First-principles data

Calculations on the gas-phase dissociative ionization e⁻ + Se(NHMe)(NEtMe) → Se(NEtMe)⁺ + NHMe + 2 e⁻ with PBE0-D3(BJ)//ωB97X-D3(BJ) (remark: not checked against measurements) yield a thermodynamic threshold energy at 0 K of 9.56 eV.
Calculations on the recoil ejection of WO from the surface of bare monoclinic WO3(001) (kick along the outward normal to the group WO as a whole, which has 5 W-O bonds to the surface and whose W lies 1.65 Å below the highest atom, 1.08 nm² cell at 0 K, one trajectory after a recoil of 13.67 eV) with r²SCAN molecular dynamics (remark: may be off, as the trajectory didn't conserve energy well) yield an outgoing polar angle θ_out of WO3 at the point of escape of 22 °, a lateral kinetic energy of WO3 as it clears the surface of 0.20 eV, a kinetic part of the WO3 rovibrational energy at escape of 0.08 eV, a kinetic energy E_k of the slab as the WO3 comes free of the surface of 1.98 eV and a maximum slab-atom displacement d_max as the WO3 clears the surface of 2.96 Å.
With LAK with a full core hole on r²SCAN geometries, we obtain for an O atom (neighbours Ga at 1.81 Å (which has 4 O), Ga at 1.86 Å (4 O), Zn at 1.99 Å (4 O)) in a-GaZnO (Ga:Zn = 2:1) (pristine, quenched model 6, 1 eV broadening, energies calibrated against the measured ZnO peak) (remark: such values missed their lab check; a learned potential made the glass) an oxygen K-edge XAS onset (0.25 Mb cross-section threshold) of 532.78 eV, an O K-edge XAS centroid (528–548 eV) of 538.84 eV, an energy of the 1st of 2 peaks in the oxygen K-edge X-ray absorption spectrum of 537.4 eV and an O K-edge NEXAFS peak energy (2nd peak out of 2) of 545.7 eV.
Calculations on the band of the rock of NH2 bonded to Si (the highest in wavenumber of 3 such; one mode per cell) at the reacting site after the step N-H* + Hf(NMe2)4 → N-Hf(NMe2)3* + HNMe2 on β-Si3N4(0001) with 6.0 NH2 and 6.0 NH per nm² (1.5 nm² cell) with PBEsol (remark: not checked against measurements; the product may have lower forms) yield an IR intensity per cell with the field normal to the surface of 6.5 km/mol.